* KCuAlF6 [Pnma], (101) surface, terminated by F over Cu and K, from the bulk band edges: r2SCAN ionization potential 6.3 eV
* Sr2Pd2Ge [Fdd2], (100) surface, terminated by SrPd over SrPd and Ge: r2SCAN E_vac − E_F 2.7 eV
* NiCu3 [Pm-3m], (111) surface, terminated by NiCu3 over NiCu3: r2SCAN E_vac − E_F 4.9 eV
* C-type Y2O3, Si–vacancy defect pair (SiY–VO): HSE06 E_b ((Si(Y)-V(O))³⁺ from Si(Y)¹⁺ + V(O)²⁺, positive means attraction) 0.83 eV, E_b ((Si(Y)-V(O))²⁺ from Si(Y)¹⁺ + V(O)¹⁺, positive means attraction) 0.51 eV, E_b ((Si(Y)-V(O))¹⁺ from Si(Y)¹⁺ + V(O)⁰, positive means attraction) 0.70 eV, E_b ((Si(Y)-V(O))¹⁻ from Si(Y)¹⁻ + V(O)⁰, positive means attraction) 0.94 eV
* HfSiO4 [I41/amd], vacancy on the O sublattice (VO): PBE0 (remark: some electrons of v_O(-3) may be the host's own) (2-/3-) defect level above the top of the valence band 7.09 eV
* Ca0.917Ni0.083Nb2O6 [Pbcn], disordered solid solution: r²SCAN+U enthalpy of mixing 5.5 meV per atom, solid-solution interaction parameter W 0.651 eV per shared site, net spin moment m_s 0.02 μ_B/atom, D_calc 4.77 g/cc, V/V_Vegard − 1 0.4 %
* petedunnite (CaZnSi2O6) [C2/c], (11-1) surface, terminated by Si over 2 O, from the bulk band edges: r2SCAN ionization potential 7.0 eV
* SbPO4 [P21/m], substitutional Sn on the Sb site (SnSb): r²SCAN+rVV10 with HSE06 band edges (1+/0) defect level above the top of the valence band 1.59 eV, (1+/0) defect level below the bottom of the conduction band 3.87 eV, (0/1-) defect level above the top of the valence band 1.97 eV, (0/1-) defect level below the bottom of the conduction band 3.50 eV
* rock-salt PbTe, (210) surface, terminated by PbTe over PbTe, from the bulk band edges: r²SCAN+rVV10 ionization potential 4.8 eV [experiment: PbTe (Fm-3m): ionisation energy 4.9 eV (photoemission threshold)]
* Mg(NH3)(H5BN)2 [P21/c], (001) surface, terminated by N (out of NH) over a half-occupied layer of H, H (out of NH) and HB, from the bulk band edges: r²SCAN+rVV10 ionization potential 7.2 eV
* LaGe [Cmcm], (021) surface, terminated by La over Ge: r2SCAN direction-averaged surface stress (tensile positive) 1.8 N/m
* WCo7 [P-6m2], (0001) surface, terminated by 4 Co over WCo3: r2SCAN E_vac − E_F 4.9 eV
* β-TaON, (100) surface, terminated by O over Ta, from the bulk band edges: r2SCAN E_vac − E_CBM 5.0 eV
* Rb2SrThS4 [P2/m], substitutional Nb on the Th site (NbTh): r²SCAN+rVV10 with HSE06 band edges (remark: further charges may be stable) luminescence band width at 300 K for capture of an electron by the defect with charge +1 0.40 eV
* ZnInGaO4 [R3m], Be on In's site: DD-RSH-CAM ZPL (e⁻ capture at q = 0) 2.26 eV, d_FC (electron capture, initial charge state 0) 1.35 eV, average vibrational quantum for electron capture by a centre of charge 0 49 meV, lower limit of the Huang-Rhys parameter for electron capture at q = 0 27.6, classical electron capture barrier ΔE_b (initial charge 0) 0.16 eV, emission peak energy for radiative electron capture in charge state 0 0.92 eV
* InNbO4 [C2/m], (010) surface, ending in InNbO4 over InNbO4, from the bulk band edges: HSE06 E_vac − E_CBM 2.7 eV
* SrRu2O6 [P63/mcm], (10-10) surface, ending in half a plane of SrO2 over Ru: r2SCAN magnetic moment within the atomic spheres of the uppermost Ru atoms 1.16 μB
* BiGaIr2S6 [P21/m], substitutional F on the S site (FS), Wyckoff position 2e at (0.05, 0.25, 0.8): r²SCAN with HSE06 band edges (1+/1-) defect level above the top of the valence band 0.88 eV, (1+/1-) defect level below the bottom of the conduction band 0.76 eV
* V10Mn [C2/m], (010) surface, terminated by V10Mn over V10Mn: r2SCAN E_vac − E_F 4.7 eV
* SrHf0.5Zr0.5O3 [Pnma], disordered solid solution: r2SCAN ΔH_f -3.6 eV per atom
* Sr6YSc(BO3)6 [R-3], (10-11) surface, terminated by a half-occupied layer of ScO2 over O, from the bulk band edges: r2SCAN E_vac − E_CBM 1.6 eV
* SrRh2O6 [P-31m], (0001) surface, terminated by a half-occupied layer of Sr over 3 O: r2SCAN surface energy σ 0.9 J m-2
* MgZnSi2As4 [I-4], (101) surface, terminated by a half-occupied layer of As over Zn, from the bulk band edges: r2SCAN ionization potential 5.0 eV
* GeTa2O6 [Cc], substitutional W on the Ta site (WTa), 4a site at (0.33, 0.25, 0.03): r²SCAN with HSE06 band edges unpaired electron number in the q = +1 state 0.00, unpaired electron number in the q = 0 state 1, unpaired electron number in the q = -1 state 2